At the r²SCAN level, AlGaAu6 (space group I4/mmm) shows an interband ε2 averaged over 800–2500 nm of 30. At the r²SCAN level, Ba2Zn4Ge3Bi (space group P-4m2) shows an interband ε2 averaged over 800–2500 nm of 14. According to r²SCAN, Sn2ZnAu8 (space group C2/m) has an interband ε2 averaged over 800–2500 nm of 61. According to r²SCAN, PtFeV2 (space group P4/mmm) has an interband ε2 averaged over 800–2500 nm of 53. At the r²SCAN level, SnGaRh2Ba (space group I4mm) shows an interband ε2 averaged over 800–2500 nm of 24. According to r²SCAN, Sn4In2Sr3 (space group C2/m) has an interband ε2 averaged over 800–2500 nm of 19. According to r²SCAN, InAu4Ag (space group C2/m) has an interband ε2 averaged over 800–2500 nm of 28. At the r²SCAN level, GdCu2Si2 (space group I4/mmm) shows an interband ε2 averaged over 800–2500 nm of 20. According to r²SCAN, AlGaNi2Co2Fe2 (space group P-4m2) has an interband ε2 averaged over 800–2500 nm of 5.6. According to r²SCAN, Rh2Zn2Si (space group P4/mbm) has an interband ε2 averaged over 800–2500 nm of 9.8. At the r²SCAN level, Hf7B4C4 (space group Immm) shows an interband ε2 averaged over 800–2500 nm of 19. At the r²SCAN level, Ba3PtAu2 (space group Cmmm) shows an interband ε2 averaged over 800–2500 nm of 4.4. According to r²SCAN, Hf2YP3 (space group Immm) has an interband ε2 averaged over 800–2500 nm of 15. At the r²SCAN level, Pd2BaP2 (space group P4/mmm) shows an interband ε2 averaged over 800–2500 nm of 12. At the r2SCAN+rVV10 level, YLa2CaSb4 (space group P2/m) shows an interband ε2 averaged over 800–2500 nm of 14. According to r²SCAN, Ta5Ge3 (space group I4/mcm) has an interband ε2 averaged over 800–2500 nm of 38. According to r²SCAN, SnPt2Y2 (space group Cmmm) has an interband ε2 averaged over 800–2500 nm of 23. According to r²SCAN, Sn4InAg3Ca2 (space group P-4m2) has an interband ε2 averaged over 800–2500 nm of 20. According to r²SCAN, AuSrAs2 (space group Cmcm) has an interband ε2 averaged over 800–2500 nm of 9.4. At the r²SCAN level, AlFeY2C (space group P4/mmm) shows an interband ε2 averaged over 800–2500 nm of 19. At the r²SCAN level, NiTiP (space group P-62m) shows an interband ε2 averaged over 800–2500 nm of 27. At the r²SCAN level, Ga2Au5Cu (space group Pbam) shows an interband ε2 averaged over 800–2500 nm of 51. According to r²SCAN, Ta4CoNi (space group I422) has an interband ε2 averaged over 800–2500 nm of 50. According to r²SCAN, Zn3AuRh2Zr3 (space group P-62m) has an interband ε2 averaged over 800–2500 nm of 43. According to r²SCAN, AlFe5Zr4 (space group P4/mmm) has an interband ε2 averaged over 800–2500 nm of 42. At the r²SCAN level, Pt9YCa2 (space group R-3m) shows an interband ε2 averaged over 800–2500 nm of 49. According to r²SCAN, Ca3PtGa3Ge2 (space group P-62m) has an interband ε2 averaged over 800–2500 nm of 17. According to r²SCAN, PtCaP2 (space group P2/m) has an interband ε2 averaged over 800–2500 nm of 5.6. At the r²SCAN level, TiTa2C2 (space group C2/c) shows an interband ε2 averaged over 800–2500 nm of 26. According to r²SCAN, Zn3PtY3Ge2 (space group P-62m) has an interband ε2 averaged over 800–2500 nm of 24. At the r²SCAN level, Ga9Rh2 (space group Pc) shows an interband ε2 averaged over 800–2500 nm of 43. According to r²SCAN, V5TaS2 (space group Immm) has an interband ε2 averaged over 800–2500 nm of 44.